formula	space group	system	functional	remark	result
SrBiPO₆	P312	-	LMBJ	-	mean electron effective mass 0.76 m_e
Sc₄IrCoPd₂	R-3m	-	vdW-DF2	-	density of states within about 0.2 eV of the Fermi level 0.576 states/eV per atom
AlTaNi₂	P4/mmm	-	MS2	doubtful: it includes the strain energy of another functional's geometry	formation energy -0.4 eV/atom
InGaAlN₃	P-4m2	Pmm2 configuration, 40% heteroatomic pairs	DFT-r2SCAN	doubtful: a label or description may not fit the structure that was computed	volume 12 Å³/atom
Ti₄O₅	I4/m	uniaxially strained by +3% along [001]	DFT-r2SCAN	-	mean transverse strain -0.548 %
CdCu₂I₄	I-42m	-	GFN1-xTB (tight binding)	-	hole mass (harmonic mean over directions) 0.853 m_e; shear modulus (Hill average) 10.93 GPa; Young's modulus (Hill average) 27.65 GPa; elastic constant C11 29.13 GPa; elastic constant C12 16.78 GPa
Mg₂AgAlTe₄	I-42m	biaxially strained by -1.5% in the (100) plane	DFT-r2SCAN	-	hole mass (harmonic mean over directions) 0.484 m_e; energy relative to the unstrained cell 2.059 meV/atom; mean in-plane stress, positive in tension -0.686 GPa
Pb₄SnS₂Se₃	R-3m	-	DFT-r2SCAN	-	lattice constant a 4.289 Å; lattice constant c 52.54 Å; density 7.430 g/cm³; mean distance to the nearest neighbour 3.011 Å; shortest distance from Pb to its first shell of neighbours 2.997 Å; longest distance from Pb to its first shell of neighbours 3.082 Å
KInC₂O₆	R-3	-	WC	doubtful	mean electron effective mass 0.95 m_e
In4Ga2Te3Se3	P3m1	-	r2SCAN+D3(BJ)	-	formation energy -0.5 eV/atom
Sn4Si3Ge	P3m1	-	DFT-PBEsol	doubtful: the gap is so narrow that the bands may be crossed or inverted	calculated smallest direct gap 0.083 eV
V3Se4Te2	P-6m2	-	HSE06+D3(BJ)	-	calculated band gap 0.0 eV
BaMn₂Si₂	I4/mmm	-	DFT-r2SCAN	doubtful: it relaxed to a cell whose proportions differ from the given one's by over 8%	net magnetic moment 0.0 μB/atom
CdTa2O6	C2/m	-	MACE-MPA-0 (machine-learned potential)	-	formation energy -2.7 eV/atom
Hf4Mo	R-3m	-	PET-OMat-S (machine-learned potential)	-	volume 21 Å³/atom
PuRhGa	P-62m	-	SevenNet-0 (machine-learned potential)	not the ground state; doubtful: it relaxed to a cell whose proportions differ from the given one's by over 8%	volume 18 Å³/atom
Lu₃Sc₃P₂As₃Sb	Cm	-	DFT-PBEsol	-	formation energy -1.4 eV/atom
InGaWO₆	P-31c	-	DFT-r2SCAN	-	calculated band gap 3.1 eV
Nb₄MoGa	P4/mcc	-	r2SCAN+rVV10	doubtful: it includes the strain energy of another functional's geometry	formation energy 0.1 eV/atom
CdTl₄P₄Se	R3m	uniaxially strained by +1.2% along [1-100]	BEEF-vdW	-	energy relative to the unstrained cell 0.656 meV/atom; uniaxial stress, positive in tension 0.651 GPa
ordered MoS₀.₅Te₁.₅	P-6m2	P3m1 configuration, 12% heteroatomic pairs	rev-vdW-DF2	-	volume 23 Å³/atom
Lu₃CuGeS₇	P6₃	under 5 GPa pressure	DFT-r2SCAN	-	volume 19 Å³/atom
MnFe₈Pt₂Pd	Amm2	sheared by +4.5% between the [001] and [010] axes	r2SCAN+rVV10	not the ground state	spin polarisation near the Fermi level -58.53 %; largest spin moment on one atom 3.853 μB
Fe3MnNi12	P4/mmm	-	optB88-vdW	-	density of states within about 0.4 eV of the Fermi level 0.895 states/eV per atom; spin polarisation near the Fermi level -41.98 %; largest spin moment on one atom 3.278 μB
GaSb₄P₂As₃	R3m	-	PET-OMat-S (machine-learned potential)	-	volume 33 Å³/atom
ordered Sn₀.₅Ge₀.₅Se	Pmn2₁	+1% [100] uniaxial strain, lateral dimensions fixed	DFT-HSE06	-	calculated band gap 1.1 eV
PdPtTi₂	Pm	lattice fixed to that of NiPdTi₂	DFT-PBEsol	-	mean distance to the nearest neighbour 2.606 Å; mean distance from the Pt site to its 12 nearest neighbours 2.715 Å
O3-NaCoO2	R-3m	+1% uniaxial strain along [1-100], other dimensions held	DFT-PBEsol	doubtful	hole mass (harmonic mean over directions) 4.426 m_e
W2RuPt9	P4/mmm	-	PET-OMat-S (machine-learned potential)	-	bulk modulus 250 GPa
titanium nitride bromide (TiNBr)	R-3m	lattice fixed to that of ZrNBr	r2SCAN+rVV10	-	calculated smallest direct gap 1.441 eV
InPb2	I4/mmm	-	DFT-PBEsol	-	density of states within about 0.2 eV of the Fermi level 0.502 states/eV per atom
RbLiSe	P4/nmm	uniaxially strained by -2.4% along [100]	r2SCAN+D3(BJ)	-	calculated smallest direct gap 3.111 eV